DFT results

According to DFT-HSE06, the point defect N_Te in ordered Cd0.5Zn0.5Te (space group P-4m2, #115) has a trap level Et − Ev (0/-1) of 0.06 eV and a trap depth Ec − Et (0/-1) of 1.76 eV.